With DFT-r2SCAN, we obtain for intermetallic FeCo6Zn in P-6m2 a resistivity times mean free path along worst axis of 10.8 ×10⁻¹⁶ Ω m² and a spin polarisation of current of 73 %. Calculations on Y2Pt2Ga3 in C2/m with DFT-r2SCAN yield a states at the Fermi level of 0.56 per eV per atom.